Computed values

Compound & Symmetry & Case & lab value & Method & Remark & E_form [eV atom⁻¹] \\
\hline
HfNb11 & Immm & - & - & MACE-MPA-0 (machine-learned potential) & - & 0.01 \\
NbCuTe2 & P2_1/m & - & - & r²SCAN & - & -0.41 \\
ZnAl4As4Te & R3m & - & - & vdW-DF & doubtful: it includes the strain energy of another functional's geometry & -0.54 \\
TiSHCl & R3m & - & - & optB86b-vdW & doubtful: it includes the strain energy of another functional's geometry & -1.25 \\
CrMoN2 & P4/mmm & - & - & optB88-vdW & - & -0.64 \\
Ba2CdSb2 & Cmc2_1 & - & - & r²SCAN & - & -1.08 \\
LaMnNP & P4/nmm & - & - & HSE06 & doubtful: it includes the strain energy of another functional's geometry & -0.95 \\
LiSc2Ni & P4/mmm & - & - & RPA@r2SCAN & - & -0.16 \\
V2AlO6 & C2/m & - & - & optB88-vdW & doubtful: it includes the strain energy of another functional's geometry & -2.74 \\
Cu2CoO3 & Pmmn & - & - & SCAN+rVV10 & doubtful: it includes the strain energy of another functional's geometry & -0.89 \\
Pb6S2SeTe3 & C2/m & - & - & r²SCAN & - & -0.57 \\
InGa2S4 & Pm & - & - & MACE-MPA-0 (machine-learned potential) & doubtful: it includes the strain energy of another functional's geometry & -0.50 \\
Ta6PtAl & Pm-3 & - & - & r²SCAN & - & -0.32 \\
MnFe4Pt4Ni & P4mm & - & - & PET-OMat-S (machine-learned potential) & - & -0.20 \\
WTi2Al3 & Amm2 & - & - & GGA-PBEsol & - & -0.24 \\
InSe & P6_3/mmc & started as wurtzite & InSe (phase not stated): formation enthalpy -118 kJ/mol (298.15 K) & optB86b-vdW & doubtful: it includes the strain energy of another functional's geometry & -0.32 \\
TlInF6 & R-3 & - & - & PET-MAD-S 1.6 (machine-learned potential) & - & -2.41 \\
TaMoAuAl5 & Pmm2 & - & - & GGA-PBEsol & - & -0.32 \\
PbSn3TeSe3 & Amm2 & - & - & WC & doubtful: it includes the strain energy of another functional's geometry & -0.40 \\
LiNaPb2Cl6 & R3 & - & - & LDA & - & -1.56 \\
Y2Pt4ZnAl3 & P-4m2 & - & - & SevenNet-0 (machine-learned potential) & - & -1.08 \\
Zr3As4 & I-43d & - & - & r²SCAN & - & -1.08 \\
Mg2PbZn2Te5 & I-4m2 & - & - & GGA-PBEsol & - & -0.47 \\
CuAgC8N6 & Cm & - & - & rev-vdW-DF2 & - & 0.42 \\
ordered Cd0.25Zn0.75O & R-3m & - & - & RPA@r2SCAN & - & -1.52 \\
WIr2Co & I4/mmm & - & - & r²SCAN & - & -0.24 \\
AgInSe2 & P4_2/m & - & AgInSe2 (I-42d): formation enthalpy -241.8 kJ/mol & AM05 & - & -0.29 \\
ordered Ga0.75In0.25As & P3m1 & - & - & LDA & - & -0.27 \\
Sc2Te & P-3m1 & - & - & r2SCAN+rVV10 & - & -0.69 \\
Pt2CuZn & I4/mmm & - & - & PET-OMAD-S (machine-learned potential) & - & -0.37 \\
UPd4Al & F-43m & - & - & r²SCAN & doubtful: a missing or small moment may come from starting with too little spin, or none & -0.32 \\
Cs2Cd2PBi & P4mm & - & - & LDA & - & -0.35 \\